{"formula": "H-adsorbed Au(100) (θ = 8.9 H/nm², initially adsorbate-free surface)", "case": "removal of one surface atom as AuH(g), 1.34 nm² cell", "xc": "r2SCAN+rVV10", "remark": "not checked against measurements; an upper bound", "removal energy (at the easiest site found, with any ligands taken from the surface) [eV]": 2.95}
{"formula": "amorphous gallium zinc oxide (Ga:Zn = 2:1 in atomic ratio) with interstitial oxygen", "case": "at a site where it rests at charge 0 as a peroxide ion, with O bonded to Ga at 1.90 Å, and O bonded to Zn at 2.05 Å, Zn at 2.08 Å, Ga at 2.19 Å, Fermi level at the conduction band minimum, against ½O2", "xc": "HSE06 hybrid DFT", "remark": "a learned potential made the glass; not checked against measurements, and a related check on crystals missed; one site in one model; includes a lasting rearrangement of the glass", "formation energy (charge -2) [eV]": -1.71}